{"formula": "pyrite-type ZnS2", "xc": "r²SCAN", "magnetization M [μ_B/atom]": 0.00}
{"formula": "hexagonal BN(0001) on a Ruddlesden-Popper Ba2ZrS4(101) substrate", "xc": "r2SCAN+rVV10 with HSE06 band edges", "valence band offset (BN relative to Ba2ZrS4) [eV]": -1.27, "conduction band offset (BN relative to Ba2ZrS4) [eV]": 2.88}
{"formula": "WC-type VN", "xc": "r²SCAN", "G [GPa]": 279, "Young's modulus E [GPa]": 664, "measured": "VN (Fm-3m): shear modulus 159 GPa (isotropic average); VN (NaCl type, Fm-3m): Young's modulus 357 GPa"}
{"formula": "cubic InP(100) on an orthorhombic In4Se3(010) substrate", "xc": "r2SCAN+rVV10 with HSE06 band edges", "valence band offset (InP relative to In4Se3) [eV]": -0.332, "conduction band offset (InP relative to In4Se3) [eV]": 0.427}
{"formula": "I-42d CuGaSe2(110) on Pnma LaGaO3(100)", "xc": "r2SCAN+rVV10 with HSE06 band edges", "valence band offset (CuGaSe2 relative to LaGaO3) [eV]": 3.23, "conduction band offset (CuGaSe2 relative to LaGaO3) [eV]": -0.908}
{"formula": "Pnma Sr2Ge(010) on C2/c Y2SiO5(11-1)", "xc": "r2SCAN+rVV10 with HSE06 band edges", "valence band offset (Sr2Ge relative to Y2SiO5) [eV]": 4.94, "conduction band offset (Sr2Ge relative to Y2SiO5) [eV]": -0.838}
{"formula": "hexagonal Mg(0001) deposited on hexagonal V2AlC(0001)", "xc": "r2SCAN+rVV10", "W_sep [J m-2]": 2.71, "minimum distance across the interface d_min [Å]": 2.68, "work function of Mg minus that of V2AlC [eV]": -1.02}
{"formula": "eta-carbide-type Ti4Cu2O", "xc": "r²SCAN", "remark": "the magnetic order is undecided", "maximum magnetic moment on an individual atom [Bohr magnetons]": 0.38, "saturation magnetic polarisation Js [T]": 0.28, "absolute DOS spin polarization at EF [%]": 23, "energy advantage of parallel spin alignment over the best alternative arrangement [meV per magnetic atom]": 3}
{"formula": "Ti3Si", "sg": "P42/n", "xc": "r²SCAN", "maximum magnetic moment on an individual atom [Bohr magnetons]": 0.60, "saturation magnetic polarisation Js [T]": 0.00, "absolute DOS spin polarization at EF [%]": 0.00, "energy advantage of parallel spin alignment over the best alternative arrangement [meV per magnetic atom]": -19}
{"formula": "Sr in contact with HfO2", "xc": "r2SCAN with HSE06 band edges", "remark": "a learned potential made the glass; doubtful", "hole injection barrier [eV]": 4.67}
{"formula": "P42/mnm TaO2(100) on P63/mmc WS2(0001)", "xc": "r2SCAN+rVV10", "remark": "this method failed a lab check: work of separation", "W_sep [J m-2]": 0.282}
{"formula": "Er2OsIr(112)", "sg": "P4/mmm", "xc": "r²SCAN", "surface energy [J m-2]": 1.82}
{"formula": "BaSrPbTiO6", "sg": "I-4", "xc": "HSE06", "calculated band gap [eV]": 3.06}
{"formula": "Fm-3m Xe(110) on R-3m CuInO2(01-12)", "xc": "r2SCAN+rVV10 with HSE06 band edges", "valence band offset (Xe relative to CuInO2) [eV]": -2.85, "conduction band offset (Xe relative to CuInO2) [eV]": 2.43}
{"formula": "Ge/AlAsP (50% P) grown on GaAs(110)", "xc": "HSE06+SOC", "remark": "this method failed a lab check: barrier for electrons", "conduction band offset (AlAs0.5P0.5 relative to Ge) [eV]": -0.141}
{"formula": "orthorhombic LaCrO3(100) deposited on orthorhombic LaGaO3(100)", "xc": "r2SCAN+rVV10", "W_sep [J m-2]": 3.42, "minimum distance across the interface d_min [Å]": 1.97, "interface dipole [eV]": -0.284}
{"formula": "Al(001) on BeO(11−20) (wurtzite structure)", "xc": "r2SCAN+rVV10", "metal–substrate distance [Å]": 2.09}
{"formula": "orthorhombic BiInO3(110) deposited on monoclinic NdSe2(100)", "xc": "r2SCAN+rVV10", "W_sep [J m-2]": 0.677, "minimum distance across the interface d_min [Å]": 2.27, "interface dipole [eV]": -1.61}
{"formula": "Nb9Zn3Ga2C4", "sg": "P-6m2", "xc": "r²SCAN", "average volume per atom [Å³ per atom]": 14.9}
{"formula": "tetragonal BiOCl(001) deposited on PuBr3-type DyCl3(001)", "xc": "r2SCAN+rVV10", "W_sep [J m-2]": 0.153, "minimum distance across the interface d_min [Å]": 3.38, "interface dipole [eV]": 0.126}
{"formula": "perovskite GdScO3(100) deposited on tetragonal BaTiO3(110), coincidence cell 2", "xc": "r2SCAN+rVV10", "W_sep [J m-2]": 2.73, "minimum distance across the interface d_min [Å]": 1.98, "interface dipole [eV]": -0.0214}
{"formula": "NaSbO3/SrTiO3 grown on SrTiO3(001)", "xc": "a dielectric-dependent hybrid+SOC", "remark": "this method failed a lab check: barrier for electrons", "conduction band offset (SrTiO3 relative to NaSbO3) [eV]": 1.22}
{"formula": "Cu host with Ga solute", "xc": "r²SCAN", "change in stacking fault energy per unit solute concentration [mJ/m² per at.%]": -4.34, "solute-free stacking fault energy [mJ/m²]": 51.1, "solute-induced volume change ΔV per solute atom [Å3]": 2.93}
{"formula": "P4/nmm LaOCl(001) on Imma MgB7(010)", "xc": "r2SCAN+rVV10 with HSE06 band edges", "valence band offset (LaOCl relative to MgB7) [eV]": -3.43, "conduction band offset (LaOCl relative to MgB7) [eV]": 0.0148}
{"formula": "Mg2Zn3Si2O8(O2)", "sg": "C2221", "case": "partner: Ag(001), face: (0 1 0)", "xc": "r2SCAN+rVV10", "remark": "relaxed again to a b axis 6% shorter than its try's", "r2SCAN+rVV10 work of adhesion Wad with Ag(001) [J m-2]": 1.09}
{"formula": "Pnma SnSe(100) on Pnma BaCu2Se2(101), fit 2", "xc": "r2SCAN+rVV10 with HSE06 band edges", "valence band offset (SnSe relative to BaCu2Se2) [eV]": -0.423, "conduction band offset (SnSe relative to BaCu2Se2) [eV]": -1.13}
{"formula": "Pb on CdS(0001)", "xc": "r2SCAN with HSE06 band edges", "remark": "this method failed a lab check: a barrier's change between two contacts on one III–V crystal; this method failed a lab check: a barrier's change between two nitrides or other such compounds on Si or Ge", "electron injection barrier [eV]": 0.0616, "hole injection barrier [eV]": 2.10, "measured": "Pb on CdS: Schottky barrier for electrons 0.59 eV (300 K, n-type; average where reported values spread)"}
{"formula": "cubic RbCl(110) on a rhombohedral BaTiO3(11-20) substrate", "xc": "r2SCAN+rVV10 with HSE06 band edges", "valence band offset (RbCl relative to BaTiO3) [eV]": -1.02, "conduction band offset (RbCl relative to BaTiO3) [eV]": 1.60}
{"formula": "Pm-3m KMgF3(100) on Fd-3m C(100)", "xc": "r2SCAN+rVV10", "minimum distance across the interface d_min [Å]": 2.37}
{"formula": "tetragonal CuAlS2(110) on a cubic Y2O3(110) substrate", "xc": "r2SCAN+rVV10 with HSE06 band edges", "valence band offset (CuAlS2 relative to Y2O3) [eV]": 2.89, "conduction band offset (CuAlS2 relative to Y2O3) [eV]": 0.344}
{"formula": "Ge/Al0.4375Ga0.5625As0.5P0.5 grown on GaAs(110)", "xc": "HSE06+SOC", "valence band offset (Ge relative to Al0.4375Ga0.5625As0.5P0.5) [eV]": 1.03, "calculated bandgap of Ge [eV]": 0.711, "calculated bandgap of Al0.4375Ga0.5625As0.5P0.5 [eV]": 1.98}
{"formula": "defect pyrochlore KTaO3", "xc": "r²SCAN", "compression modulus [GPa]": 137, "measured": "KTaO3 (cubic perovskite, Pm-3m): bulk modulus 235 GPa (adiabatic)"}